formula & symmetry & case & theory & remark & result \\
\hline
zincblende GeSi & - & point defect Al_Si, ordered cell, defect charge -1 & HSE06 & - & on-site IFC of Al (isotropic) 11.5 eV/Å² \\
cubic diamond (C) & - & point defect Al_C, q = +1, 2 unpaired spins & r²SCAN & rough, as its spin state depends on the k-points; sensitive to a small gap between the defect's levels & on-site IFC of Al (softest axis) 29.9 eV/Å²; on-site force constant of Al along the intermediate principal axis 29.9 eV/Å²; on-site spring constant k_max of aluminum in the direction of greatest stiffness 42.1 eV/Å² \\
InN & - & point defect Al_In, zero net charge & GGA-PBEsol & the host's gap nearly or wholly closes in this functional & on-site IFC of Al (softest axis) 15.9 eV/Å²; on-site force constant of Al along the intermediate principal axis 16.0 eV/Å²; on-site spring constant k_max of aluminum in the direction of greatest stiffness 16.0 eV/Å² \\
β-Si3N4 & P63/m & interstitial Al, charge +3 & r²SCAN & - & on-site IFC of Al (softest axis) 5.0 eV/Å²; on-site force constant of Al along the intermediate principal axis 6.8 eV/Å²; on-site spring constant k_max of aluminum in the direction of greatest stiffness 6.8 eV/Å² \\
zinc-blende AlAs & F-43m & - & r²SCAN & - & on-site IFC of Al (isotropic) 10.1 eV/Å² \\
wurtzite AlN & P63mc & - & GGA-PBEsol & - & on-site IFC of Al (softest axis) 19.6 eV/Å²; on-site force constant of Al along the intermediate principal axis 21.8 eV/Å²; on-site spring constant k_max of aluminum in the direction of greatest stiffness 21.8 eV/Å² \\
monoclinic HfO2 & P21/c & point defect Al_Hf, in the q = -1 charge state & r²SCAN & - & on-site IFC of Al (softest axis) 10.1 eV/Å²; on-site force constant of Al along the intermediate principal axis 11.8 eV/Å²; on-site spring constant k_max of aluminum in the direction of greatest stiffness 16.6 eV/Å² \\
ZnInGaO4 & R3m & Al on Ga's site, ordered model, neutral & GGA-PBEsol & - & on-site IFC of Al (softest axis) 15.1 eV/Å²; on-site force constant of Al along the intermediate principal axis 21.4 eV/Å²; on-site spring constant k_max of aluminum in the direction of greatest stiffness 21.4 eV/Å² \\
MgO & Fm-3m & Al on Mg's site, charge +1 & r²SCAN & - & on-site IFC of Al (isotropic) 17.5 eV/Å² \\
GaSb & - & point defect Al_Ga, zero net charge & r²SCAN & - & on-site IFC of Al (isotropic) 8.4 eV/Å² \\
Ge & - & point defect Al_Ge, in the q = -1 charge state & r²SCAN & - & on-site IFC of Al (isotropic) 10.9 eV/Å² \\
GaAs & - & point defect Al_i, in the q = +3 charge state & r²SCAN & - & on-site IFC of Al (isotropic) 7.7 eV/Å² \\
4H-SiC & - & point defect Al_i, 4H, q = +3 & HSE06 & - & on-site IFC of Al (softest axis) 31.3 eV/Å²; on-site force constant of Al along the intermediate principal axis 31.3 eV/Å²; on-site spring constant k_max of aluminum in the direction of greatest stiffness 31.8 eV/Å² \\
Si & - & point defect Al_i, in the q = +1 charge state & GGA-PBEsol & from a small supercell, whose images affect the defect strongly & on-site IFC of Al (isotropic) 8.0 eV/Å² \\